At the LDA level, the (110) surface of Li2VO2F (C2/m) (7.9 Å film) shows an electron affinity (EA) of 3.06 eV.
According to PBE+D3(BJ), a neutral vacancy on the silicon sublattice in chalcopyrite MgSiN2 (32-atom cell, from the pure elements) (remark: doubtful: it includes the strain energy of another functional's geometry) has a formation enthalpy of 11.57 eV.
According to LDA, a sheet of CoC2N2S2 (C2/m) (1 layer) has a maximum spin magnetic moment on a single atom of 0.760 μ_B.
At the GGA-PBE level, neutral interstitial hydrogen in cubic Ti2C (24-atom cell, C-rich) (remark: doubtful: it includes the strain energy of another functional's geometry) shows a formation enthalpy of -0.95 eV.
According to SevenNet-l3i5 (machine-learned potential), As4 Cu1 Ni3 Sr2 (No. 21) has a volume per atom of 18.4 Å³ per atom.
At the PBE+D3(BJ) level, ordered InTe0.25S0.25Se0.5 (No. 8) shows a mean layer spacing of 8.387 Å.
At the r²SCAN level, a two-dimensional crystal of B1 N1 (No. 187) (3 layers) shows an electron affinity (EA) of 1.00 eV. In the lab, B1 N1 (cubic, F-43m) shows an electron affinity of -0.3 eV.
According to PET-OMAD-S (machine-learned potential), C substituting for N (site 2 of 6) in Ga5AlN6 (P3m1) (1 in 24) has a substitution energy of 3.19 eV.
At the LDA level, the (11-20) surface of GeSi4C (P3m1) (5.4 Å film) shows a calculated VBM–CBM gap of 0.00 eV.
According to HSE06@PBE, Cs1 I3 (No. 62) has a calculated occupied-unoccupied gap of 2.714 eV.
According to GGA-PBEsol, the (110) surface of ThS (Fm-3m) (8.0 Å film) has a specific surface energy of 1.49 J m⁻².
At the GGA-PBEsol level, a neutral Ga vacancy (site 2 of 3) in Ga3Al3P2As4 (P3m1) (36-atom cell) shows a calculated width of the largest electronic gap close to EF of 0.418 eV and a calculated occupied-unoccupied gap of 0.000 eV.
According to GGA-PBE, a (0001) slab of trigonal Te (No. 152) (11.9 Å film) has a specific surface energy of 0.28 J m⁻².
At the PET-OMat-S+D3(BJ) (machine-learned potential) level, Bi4AsTe2Se2Br (Cm) shows a modulus of rigidity (Hill average) of 14.77 GPa, a Young's modulus (Voigt–Reuss–Hill average) of 37.98 GPa, a highest Gamma-point phonon wavenumber of the calculated cell of 170.6 cm-1 and an energy relative to the composition-weighted average of Bi4AsTe4Br and Bi4AsSe4Br in their C2/m forms of 1.388 meV/atom.
At the LDA level, silver at the tin position (site 3 of 3) in Cu1 O4 Sn3 (No. 99) (1 in 12) shows a density of states N(E) averaged over approximately EF ± 0.4 eV of 0.252 states/eV per atom.
At the BLYP level, a (001) slab of Cu2 Ni1 Sn1 (No. 63) (4.3 Å film) (remark: doubtful: it includes the strain energy of another functional's geometry) shows a specific surface energy of 0.62 J m⁻².